compound  symmetry  system  theory  remark  result
Hf2GeSiO8  I-4  neutral O vacancy (next to 1 Ge), 24-atom cell  LDA  -  computed largest gap near E<sub>F</sub> 3.015 eV; computed occupied-unoccupied gap 3.015 eV
MgZn2S2Se  P3m1  (11-20) surface, 4.0 Å film  PW91  doubtful: it includes the strain energy of another functional's geometry  specific surface energy 0.4 J m-2
AgPb  -  (110) film, about 13 Å thick, with Hg for the outermost Ag  PBE  -  computed bandgap energy 0.0 eV
Zr<sub>2</sub>TiSnN<sub>4</sub>Cl<sub>4</sub>  Fmm2  Sb<sub>Zr</sub> center, substitution level 1/6  PBE+D3(BJ)  -  unit-cell edge length a 6.992 Å; length of lattice vector b 8.116 Å; unit cell dimension c 16.16 Å; average bond length at the dopant site (4 nearest neighbors) 2.122 Å; change in average atomic volume 0.626 %
InAlN2  Cm  (010) surface, 8.3 Å film  BLYP+D3  -  CBM depth below vacuum 3.8 eV
Fe<sub>3</sub>Si  Pm-3m  (111) slab, 4.1 Å thick film  PBE  -  mean nearest-neighbour (NN) spacing 2.479 Å; film thickness (nucleus to nucleus) 2.296 Å; shortest interatomic distance 2.459 Å
Sc<sub>2</sub>CN  P4/mmm  (110) slab, 11.5 Å thick film  PBE  -  specific surface energy 1.2 J m-2
IrPdGe  P31m  As substituting for Ge (next to 3 Ir and 6 Pd), 1 in 9  PBE  -  substitution energy E<sub>sub</sub> 0.1 eV
Cu  -  slab cut parallel to the (001) plane, thickness ≈ 11 Å, Pt substituted for the outermost Cu  LDA  -  computed bandgap energy 0.0 eV
GaTeCl  Pnnm  -  LDA  -  electron effective mass 0.25 m₀
MgAl<sub>3</sub>B<sub>8</sub>  Pmmm  neutral V<sub>Al</sub> center (site 2 of 2), 48-atom supercell, elemental reference states  r2SCAN  doubtful  formation energy 0.6 eV
rock-salt HfC  Fm-3m  W<sub>Hf</sub> center, W doping level: 25%  r2SCAN  -  electronic DOS in a window of about ±0.4 eV centered on the Fermi energy 0.271 states/eV per atom
GeSc<sub>2</sub>SeTe<sub>3</sub>  Imm2  (100) slab, 5.8 Å thick film  PBE  -  ionization energy 4.9 eV
B<sub>2</sub>AsSb  R3m  (11-20) slab, 8.9 Å thick film  r2SCAN  -  CBM depth below vacuum 4.6 eV
ZnCd  C2/m  -  MACE-MPA-0 (machine-learned potential)  -  formation energy 0.1 eV per atom
MgCdZn<sub>2</sub>S<sub>4</sub>  Cm  (010) slab, 9.8 Å thick film  LDA  -  CBM depth below vacuum 4.2 eV